Simulation summary

LAK on r2SCAN geometries predicts that a Zn atom (bonded to 4 O and 1 H; to 5 O without the defect; 2.16 Å from the defect) at an O vacancy holding one H (charge +1; as H on metal; the missing O was bonded to 1 In and 3 Zn; nearest metals In at 1.8 Å, Zn at 2.1 Å, Zn at 2.2 Å, Zn at 2.2 Å and In at 3.3 Å) in amorphous oxide of In and Zn in the atomic ratio 1:3 (remark: such values missed their lab check; a learned potential made the glass) has a QCC C_Q for Zn-67 of -18.5 MHz.